With GAM, we obtain for Sc<sub>6</sub>Fe<sub>3</sub>Zn<sub>3</sub>BC<sub>2</sub> (C2/m) (remark: doubtful: it includes the strain energy of another functional's geometry) an alloy formation enthalpy from the P4/mmm parent compounds Sc<sub>2</sub>FeZnC and Sc<sub>2</sub>FeZnB of 5.253 meV/atom.